Calculations on tetragonal Al5FeLa (P4/mmm) with DFT (r2SCAN) yield a reflectance (450 nm) of 53 %, a reflectance (550 nm) of 57 %, a reflectance (633 nm) of 59 % and a reflectance (650 nm) of 59 %.
With r²SCAN+U, we obtain for NiMnF6 (R-3) an effective density of valence states at 300 K of 1.2e+21 per cm³, a distance to the next valence band of its spin of 0.02 eV and a distance to the valence top of the other spin of 0.28 eV.
With r²SCAN+rVV10, we obtain for monoclinic Ca2I6Sr (C2/m) an electron mass within layers of 0.58 m_e, an electron density of states mass of 1.2 m_e, an effective density of conduction states at 300 K of 3.5e+19 per cm³, a distance to the next conduction band of 0.31 eV, a hole mass of 0.96 m_e and a hole mass within layers of 2.0 m_e.
Calculations on Cs2KTiBr6 (Immm) with hybrid DFT (HSE06) yield a calculated least direct gap of 2.52 eV.